## reaction Ti(N(CH3)2)3(Cp)* + H* → Ti(N(CH3)2)2(Cp)* + HN(CH3)2* on Al-terminated Al3Ti(110)
r²SCAN+rVV10//rev-vdW-DF2 results
remark: this method puts whole depositions too far uphill; may include the slab's own magnetism
surface reaction energy ΔE, each adsorbate in its own cell: -1.56 eV